crystal, system, theory, remark, net Ru growth per cycle (100 °C) [atoms/nm²], net Ru growth per cycle (200 °C) [atoms/nm²], net Ru growth per cycle (300 °C) [atoms/nm²]
Ru-on-Ru(10-11) thermal ALD with the Ru(acac)2(CO)2 half-cycle followed by the NH3 half-cycle, "doses: 10 Pa for 2 s then 100 Pa for 10 s, with 5 s purges, acac: acetylacetonate", a mean-field microkinetic model on optB88-vdW//rev-vdW-DF2 (worse than guessing on published processes), "this model missed its lab check; the precursor already loosens a ligand as it lands; the model has no sink for the precursor's carbon, so any that stays limits growth; no growth of Ru, with solid C favoured; that may be false, as this functional puts deposition too far uphill", 0.00, 0.00, 0.00